DFT results

Task: estimate the ωB97M-V//ωB97X-D3(BJ) result for gaseous HfF(NMe2)2 (name: bis(dimethylamido)fluorohafnium).
Answer: Hf 6s AO contribution to the excess-electron MO (optimized anion) 45 %, Hf 5d AO contribution to the excess-electron MO (optimized anion) 44 %, residual weight of the relaxed anion's extra-electron orbital after projecting out the occupied free-atom shells 6 % and rms radius of the added electron's orbital at the anion equilibrium geometry 2.4 angstrom